formula & case & method & remark & I$_{IR}$ per cell (E ⊥ surface) [km/mol] \\
\hline
OH-terminated α-cristobalite SiO$_{2}$(101) with 4.9 single Si-OH groups per nm² & band of the symmetric In-C stretch of CH3 bonded to In (one mode per cell) at the reacting site after the step O-SiMe3* + InMe3 → O-InMe2* + SiMe4 (earlier: SiMe3(NMe2) binds at O-H and loses NMe2 as HNMe2), 1.6 nm² supercell & r²SCAN+rVV10 & not checked against measurements; the product may have lower forms; less sure, as it couples to atoms that were held & 3.4 \\